Calculated properties

When BaAl4 [I4/mmm, No. 139] is calculated with CHGNet 0.3.0 (machine-learned potential), the volume is 23.9 Å³/atom.